We ran RPBE on r2SCAN geometries on Mo migration by the vacancy mechanism in IrO2 (space group P42/mnm) (on Ir's site, paired with a vacancy of Ir) (remark: not checked against measurements; a lower path may be missing; activation energies built on it missed their lab check) and found that its activation energy for migration in three dimensions is 4.83 eV and its highest transition-state energy among the impurity hops, referenced to the ground-state impurity–vacancy complex is 4.43 eV.
We ran RPBE on r2SCAN geometries on lithium diffusing by the vacancy mechanism in ZrSi$_{2}$ (space group Cmcm, orthorhombic) (substitutional on the Si site, bound to V_Si, lattice parameters c < a < b) (remark: not checked against measurements; activation energies built on it missed their lab check) and found that its energy barrier for migration parallel to [001] is 1.07 eV, its upper-bound migration barrier for diffusion in the (010) plane is 1.12 eV, its upper bound on the 3D migration barrier is 1.74 eV and its highest transition-state energy among the impurity hops, referenced to the ground-state impurity–vacancy complex is 0.83 eV.
When diffusion of the pair of substitutional P and a vacancy on Ni sites along the Σ9 (221)[1-10] symmetric tilt grain boundary in CsCl-type NiAl is calculated with DFT (PBEsol) (remark: not checked against measurements; a lower path may exist), the migration activation energy E$_{a}$,m parallel to [1-10] is 2.12 eV.
When Be migration by the interstitial mechanism in MoC (space group P-6m2) is calculated with optB86b-vdW on r2SCAN geometries (remark: not checked against measurements), the migration energy in the (001) plane is 4.39 eV, the upper bound on the 3D migration barrier is 5.91 eV and the solution energy at the highest saddle point, relative to bulk Be is 4.81 eV.
We ran optB86b-vdW on r2SCAN geometries on iridium diffusing by the vacancy mechanism in NbN (space group P-6m2, hexagonal) (on the Nb sublattice, in a pair with one Nb vacancy) (remark: not checked against measurements; activation energies built on it missed their lab check) and found that its migration energy in the (001) plane is 3.47 eV, its upper bound on the 3D migration barrier is 4.19 eV and its highest transition-state energy among the impurity hops, referenced to the ground-state impurity–vacancy complex is 3.29 eV.
When diffusion of the pair of substitutional Sb and a vacancy on Si sites along the (101) twin boundary in MnP-type NiSi is calculated with DFT (PBEsol) (remark: not checked against measurements), the migration activation energy E$_{a}$,m parallel to [010] is 1.46 eV, the migration activation energy E$_{a}$,m parallel to [-101] is 1.49 eV, the lowest-direction migration energy relative to bulk is -0.12 eV and the migration barrier in the easiest direction minus the bulk's, plus the segregation energy is -0.45 eV.
When diffusion of interstitial cobalt in RhSi (space group Pnma, orthorhombic) (cell setting with b < a < c) is calculated with optB86b-vdW on r2SCAN geometries (remark: not checked against measurements), the energy barrier for migration parallel to [010] is 1.84 eV, the migration energy in the (100) plane is 2.63 eV, the activation energy for migration in three dimensions is 2.63 eV and the solution energy at the highest saddle point, relative to bulk Co is 3.34 eV.
When diffusion of the pair of substitutional Si and a vacancy on Al sites in bulk CsCl-type RhAl is calculated with r2SCAN meta-GGA (remark: not checked against measurements), the E$_{m}$ is 2.35 eV.